With OFR2, we obtain for Cd3SnSe4 in Fmmm an electronic density of states near the Fermi level (within about 0.4 eV) of 0.152 states/eV per atom. With HISS, we obtain for ReTa4Te10 in Cm (under biaxial strain of -1% in the (001) plane) an electronic density of states near the Fermi level (within about 0.4 eV) of 0.313 states/eV per atom.